First-principles data

At the r²SCAN + T-matrix and Boltzmann transport level, Na incorporated on the Si sublattice (Na_Si) in 4H-silicon carbide (neutral defects on silicon k sites in 4H, 3 unpaired spins each, orientationally averaged) (remark: this method missed its lab check; leaves out scattering by the defect's spin or reorientation; the change in the bonds probably reaches beyond the atoms calculated; rough, as it's largely extrapolated to long waves) shows a phonon thermal conductivity at 300 K and a defect density of 1 × 10²¹ cm⁻³ of 66.8 W/mK.